Simulation summary

crystal	symmetry	system	functional	remark	initial-state ΔEB(C 1s), defective minus perfect crystal, for a single atom 2.5 Å from the defect centre (lower signed value of 2 site types there) [eV]	initial-state C 1s core-level binding energy shift relative to the pristine crystal, averaged over 2 atoms at 2.5 Å from the defect center (higher value of 2 inequivalent site types at that distance) [eV]	defect-induced change in the 1s binding energy of one carbon atom 2.9 Å from the center of the defect (initial-state model, relative to the perfect crystal) [eV]	C 1s BE(defective) − BE(pristine), initial state only, 2-atom mean for the lower-valued of 2 kinds of site at 3.2 Å from the defect centre [eV]	initial-state C 1s core-level binding energy shift relative to the pristine crystal, averaged over 2 atoms at 3.2 Å from the defect center (higher value of 2 inequivalent site types at that distance) [eV]	initial-state EB(defective) − EB(pristine) for C 1s, averaged over 2 atoms 3.8 Å from the defect center [eV]
4H-SiC	P63mc	Ti on Si's site next to a vacancy of C, 4H polytype, charge +2, on the C site with 4 Si at 1.88 to 1.90 Å and the Si site with 4 C at 1.88 to 1.89 Å	r2SCAN	such values missed their lab check	0.60	0.68	1.36	1.06	1.14	0.98